DFT results

compound & space group & theory & mean atomic volume [Å^3/atom] \\
\hline
YMnCo4 & F-43m & GGA-PBEsol & 13.3 \\
GaAlBiSb & Cc & r2SCAN+rVV10 & 30.2 \\